(110) surface of rock salt (Fm-3m) ZnO, bare, lowest termination found by r2SCAN+rVV10 (remark: not checked against measurements) -> surface energy 2.02 J/m²